Calculated properties

monoclinic HfO2 [P21/c], nearest-neighbor V(O)–Sn(Hf) pair, O site with 3 Hf ligands, mean bond length 2.08 Å, net spin moment 0 μB when the charge is +2 and 1 μB when it is +1, metastable geometry at charge +1
functional: r²SCAN
remark: one charge is never the lowest (negative U); the host also self-traps holes; such values missed their lab check
emission FWHM at 0 K for hole capture in charge state +1: 0.53 eV